compound; symmetry; functional; result
vacancy-ordered double perovskite SnCs2I6; -; r2SCAN+rVV10; "Cs 5p orbital occupancy per atom 6.0; occupied Cs 5p band center relative to the valence band maximum -7.42 eV; Sn 5s orbital occupancy per atom 1.3; occupied Sn 5s band center relative to the valence band maximum -7.45 eV; Sn 5p orbital occupancy per atom 2.1; I 5p orbital occupancy per atom 5.4"
FeCr3Ta4; Pmmm; r2SCAN; "CIELAB lightness L* 79; CIELAB red-green coordinate a* -1; CIELAB yellow-blue coordinate b* -1; chroma C* 2"
Sc3TiCo4; P4/mmm; r2SCAN; "first-neighbor distance r(Ti–Co) 2.59 Å; first-neighbor distance r(Sc–Co) 2.68 Å"
AcFePtO6; P312; r2SCAN+U; net spin moment 0.00 μB per atom
CaLaZn3; Cmcm; r2SCAN; "ε2^inter(3 eV) 4.9; ε2^inter(5 eV) 6.3"
VCsHP3O10; C2/c; r2SCAN+U shifted to the HSE06 gap; "principal refractive index at 589 nm (10° from a) 1.59; index of refraction at 589 nm for light polarized 10° from the c-axis 1.63; index of refraction for b-polarized light (589 nm) 1.63"
Cu2Pt5Fe; I4/mmm; r2SCAN; "normalized volume derivative of the magnetic moment, (V/M)(dM/dV) 0.21; inverse volume compressibility 230 GPa"
IrRu4Hf5; P4/mmm; r2SCAN; "λ at the reflectance dip 470 nm; dip reflectance 44 %"